First-principles data

[PET-OMat-S (machine-learned potential)] SnSSe, neutral Sn vacancy (next to 4 S and 2 Se) in a sheet, 27-atom cell, from the pure elements: defect formation enthalpy ΔHf = 3.17 eV
[DFT (LDA)] GaAl2N3 (space group Cm, No. 8), neutral interstitial oxygen atom, 36-atom host supercell, chemical potentials taken from the elemental phases (remark: doubtful: it includes the strain energy of another functional's geometry): defect formation enthalpy ΔHf = 0.57 eV
[PET-OMat-S (machine-learned potential)] alpha-MnTe (space group P63/mmc), neutral Te vacancy, 36-atom cell, Mn-rich (remark: doubtful: it relaxed to a cell whose proportions differ from the given one's by over 8%): defect formation enthalpy ΔHf = 1.83 eV
[MACE-MPA-0 (machine-learned potential)] AuInO2 (space group R-3m, No. 166), neutral oxygen monovacancy, 28-atom host supercell, chemical potentials taken from the elemental phases: defect formation enthalpy ΔHf = 2.90 eV
[DFT-PBEsol] sudburyite (palladium antimonide) (space group P6_3/mmc, No. 194), neutral palladium monovacancy, supercell of 32 atoms, under antimony-rich conditions: defect formation enthalpy ΔHf = 0.16 eV
[MACE-MPA-0 (machine-learned potential)] Al2O3 (aluminum oxide) (space group R-3, No. 148), neutral aluminum monovacancy (site 2 of 3), supercell of 40 atoms, under oxygen-rich conditions: defect formation enthalpy ΔHf = 4.17 eV
[DFT-PBE] tetragonal germania, neutral oxygen monovacancy, (001) biaxial strain ε = -2%, 24-atom cell, Ge-rich limit: defect formation enthalpy ΔHf = 2.04 eV
[DFT (LDA)] ordered MoS1.5Se0.5 (space group P-6m2, No. 187), neutral molybdenum antisite on the selenium site, 36-atom host supercell, chemical potentials taken from the elemental phases (remark: doubtful: it includes the strain energy of another functional's geometry): defect formation enthalpy ΔHf = 5.00 eV
[DFT-PBEsol] Bi2FeAlO6 (space group R3, No. 146), neutral aluminum antisite on the bismuth site (site 2 of 2), 40-atom host supercell, chemical potentials taken from the elemental phases (remark: not the ground state): defect formation enthalpy ΔHf = -2.20 eV
[GFN1-xTB (tight binding)] face-centered cubic rhodium metal, neutral vacancy, 27-atom host supercell, chemical potentials taken from the elemental phases: defect formation enthalpy ΔHf = 0.84 eV; vs measured: Rh (Fm-3m): vacancy formation energy 1.9 eV (from non-linear high-temperature specific heat, modulation calorimetry)
[MACE-MPA-0 (machine-learned potential)] MgCu2 (space group Fd-3m), neutral Mg vacancy, 24-atom cell, Mg-rich: defect formation enthalpy ΔHf = 1.58 eV
[PET-OMat-S (machine-learned potential)] CdZn4S4Te (space group Cm, No. 8), neutral interstitial copper atom, 30-atom host supercell, chemical potentials taken from the elemental phases: defect formation enthalpy ΔHf = 1.59 eV
[SevenNet-l3i5 (machine-learned potential)] Ag (elemental silver) (space group Fm-3m, No. 225), neutral vacancy, 27-atom host supercell, chemical potentials taken from the elemental phases: defect formation enthalpy ΔHf = 0.77 eV; vs measured: Ag (fcc, Fm-3m): vacancy formation energy 1.12 eV
[DFT-PBEsol] SrCaTi2O6 (space group I-42m, No. 121), neutral interstitial lithium atom, 40-atom host supercell, chemical potentials taken from the elemental phases: defect formation enthalpy ΔHf = 0.80 eV
[DFT-PBEsol] AuAg9In2 (space group P4/mmm), neutral Au interstitial, 24-atom cell, from the pure elements (remark: doubtful): defect formation enthalpy ΔHf = 3.41 eV
[DFT-PBE] BaCuB2O5 (space group C2, No. 5), neutral interstitial hydrogen atom, 27-atom host supercell, chemical potentials taken from the elemental phases: defect formation enthalpy ΔHf = -0.32 eV
[DFT-PBEsol] 2H-silicon, neutral vacancy, 48-atom host supercell, chemical potentials taken from the elemental phases: defect formation enthalpy ΔHf = 3.43 eV; vs measured: Si (Fd-3m): vacancy formation energy 3.6 eV (EPR)
[PET-OMat-S (machine-learned potential)] A15 Mo3Ge, neutral germanium monovacancy, supercell of 32 atoms, under molybdenum-rich conditions: defect formation enthalpy ΔHf = 2.19 eV
[PET-OMAD-S (machine-learned potential)] MgNSe3, neutral magnesium monovacancy in a sheet, 30-atom host supercell, chemical potentials taken from the elemental phases: defect formation enthalpy ΔHf = 2.73 eV
[SevenNet-0 (machine-learned potential)] Sb2S3 (antimony sulfide) (space group C2/m, No. 12), neutral sulfur antisite on the antimony site (3-fold site), supercell of 30 atoms, under antimony-rich conditions (remark: doubtful: it includes the strain energy of another functional's geometry): defect formation enthalpy ΔHf = 1.70 eV
[DFT-r2SCAN] InAlAsSb (space group R3m, No. 160), neutral aluminum antisite on the antimony site, 28-atom host supercell, chemical potentials taken from the elemental phases (remark: doubtful: it includes the strain energy of another functional's geometry): defect formation enthalpy ΔHf = 2.77 eV
[DFT-PBE] SrI2 (space group Pnma), neutral I vacancy (3-fold site), 24-atom cell, Sr-rich: defect formation enthalpy ΔHf = 0.77 eV
[PET-OMat-S (machine-learned potential)] InGa2AlO6 (space group R3, No. 146), neutral gallium antisite on the indium site, 40-atom host supercell, chemical potentials taken from the elemental phases: defect formation enthalpy ΔHf = -0.60 eV
[PBE+D3(BJ)] SbSeI (antimony selenoiodide) (space group P2_1/c, No. 14), neutral selenium antisite on the iodine site, 36-atom host supercell, chemical potentials taken from the elemental phases: defect formation enthalpy ΔHf = 1.61 eV
[PET-OMat-S (machine-learned potential)] CoC2N2S2 (space group C2/m, No. 12), neutral carbon antisite on the cobalt site, 28-atom host supercell, chemical potentials taken from the elemental phases (remark: doubtful: it includes the strain energy of another functional's geometry): defect formation enthalpy ΔHf = 4.73 eV
[SCAN] In2Ga3AlAs6 (space group Pm, No. 6), neutral arsenic antisite on the indium site (site 1 of 2), 24-atom host supercell, chemical potentials taken from the elemental phases (remark: doubtful: it includes the strain energy of another functional's geometry): defect formation enthalpy ΔHf = 1.85 eV
[MACE-MPA-0+D3(BJ) (machine-learned potential)] LaZnPO (space group P4/nmm), neutral O vacancy, under -2.4% of biaxial strain in the (001) plane (on the ordered crystal's own axes), 32-atom cell, from the pure elements: defect formation enthalpy ΔHf = 5.77 eV
[PET-OMAD-S (machine-learned potential)] Na2Ti2Sb2O (space group I4/mmm, No. 139), neutral antimony self-interstitial, 35-atom host supercell, chemical potentials taken from the elemental phases: defect formation enthalpy ΔHf = 2.81 eV
[DFT (LDA)] ordered MoS0.5Se1.5 (space group P3m1, No. 156), neutral interstitial fluorine atom, 24-atom host supercell, chemical potentials taken from the elemental phases (remark: doubtful: it includes the strain energy of another functional's geometry): defect formation enthalpy ΔHf = -0.83 eV
[DFT-PBE] MgPbC2N4 (space group C2/m), neutral C vacancy, 32-atom cell, from the pure elements: defect formation enthalpy ΔHf = 2.27 eV
[MACE-MPA-0 (machine-learned potential)] MoSi3C4 (space group P3m1, No. 156), neutral carbon self-interstitial, 32-atom host supercell, chemical potentials taken from the elemental phases: defect formation enthalpy ΔHf = 2.30 eV
[rev-vdW-DF2] Hf2S2SeTe (space group Pm, No. 6), neutral interstitial fluorine atom, 24-atom host supercell, chemical potentials taken from the elemental phases: defect formation enthalpy ΔHf = -2.44 eV